Simulation summary

We ran r2SCAN on orthorhombic YCo2Al8 (space group Pbam) and found that its mean Bader basin volume (Y) is 16.3 Å³, its mean Bader basin volume (Co) is 30.9 Å³ and its mean Bader basin volume (Al) is 11.9 Å³. We ran r2SCAN on Sc3Ru3AlGe2 (space group P-62m) and found that its mean Bader basin volume (Sc) is 10.2 Å³, its mean Bader basin volume (Ru) is 22.5 Å³, its mean Bader basin volume (Al) is 6.3 Å³ and its mean Bader basin volume (Ge) is 19.9 Å³. When cubic TiFe22B6 (space group Fm-3m) is calculated with r2SCAN, the mean Bader basin volume (Ti) is 9.2 Å³, the mean Bader basin volume (Fe) is 11.0 Å³ and the mean Bader basin volume (B) is 8.9 Å³. We ran r²SCAN+rVV10 on monoclinic Cr2TiO8 (space group C2/c) and found that its mean Bader basin volume (Cr) is 7.1 Å³, its mean Bader basin volume (Ti) is 7.2 Å³ and its mean Bader basin volume (O) is 16.1 Å³. We ran r2SCAN on tetragonal TiW (space group P4/nmm) and found that its mean Bader basin volume (Ti) is 12.4 Å³ and its mean Bader basin volume (W) is 20.5 Å³. We ran r2SCAN on orthorhombic Ni3Pd2In8 (space group Cmmm) and found that its mean Bader basin volume (Ni) is 15.1 Å³, its mean Bader basin volume (Pd) is 21.0 Å³ and its mean Bader basin volume (In) is 20.2 Å³. We ran r2SCAN on tetragonal FeCo7 (space group P4/mmm) and found that its mean Bader basin volume (Fe) is 10.7 Å³ and its mean Bader basin volume (Co) is 11.0 Å³. When rhombohedral Mg5Rh2 (space group R-3m) is calculated with r2SCAN, the mean Bader basin volume (Mg) is 6.7 Å³ and the mean Bader basin volume (Rh) is 43.6 Å³. We ran r2SCAN on monoclinic Li3SnSiO4(BO3) (space group P21/m) and found that its mean Bader basin volume (Li) is 3.5 Å³, its mean Bader basin volume (Sn) is 9.9 Å³, its mean Bader basin volume (Si) is 2.8 Å³, its mean Bader basin volume (B) is 1.7 Å³ and its mean Bader basin volume (O) is 16.3 Å³. When Pt2Si (space group I4/mmm) is calculated with r2SCAN, the mean Bader basin volume (Pt) is 19.3 Å³ and the mean Bader basin volume (Si) is 7.7 Å³. We ran r2SCAN on orthorhombic RbPdH2 (space group Cmcm) and found that its mean Bader basin volume (Rb) is 32.3 Å³, its mean Bader basin volume (Pd) is 29.0 Å³ and its mean Bader basin volume (H) is 9.3 Å³. When orthorhombic Ca4Al5Si6 (space group Cmc21) is calculated with r2SCAN, the mean Bader basin volume (Ca) is 13.9 Å³, the mean Bader basin volume (Al) is 10.1 Å³ and the mean Bader basin volume (Si) is 34.5 Å³. We ran r²SCAN+rVV10 on monoclinic K4Ba2GeSb4 (space group Cc) and found that its mean Bader basin volume (K) is 24.7 Å³, its mean Bader basin volume (Ba) is 31.4 Å³, its mean Bader basin volume (Ge) is 23.2 Å³ and its mean Bader basin volume (Sb) is 57.8 Å³. We ran r²SCAN+rVV10 on Cs2K3NpS6 (space group C2/m) and found that its mean Bader basin volume (Cs) is 38.4 Å³, its mean Bader basin volume (K) is 23.3 Å³, its mean Bader basin volume (Np) is 16.8 Å³ and its mean Bader basin volume (S) is 36.1 Å³. We ran r²SCAN+rVV10 on triclinic Cs2Se4S (space group P-1) and found that its mean Bader basin volume (Cs) is 38.0 Å³, its mean Bader basin volume (Se) is 33.3 Å³ and its mean Bader basin volume (S) is 26.6 Å³. When triclinic C22H18N4O2S2 (space group P-1) is calculated with r²SCAN+rVV10, the mean Bader basin volume (C) is 10.1 Å³, the mean Bader basin volume (H) is 5.6 Å³, the mean Bader basin volume (O) is 17.9 Å³, the mean Bader basin volume (N) is 13.0 Å³ and the mean Bader basin volume (S) is 31.4 Å³.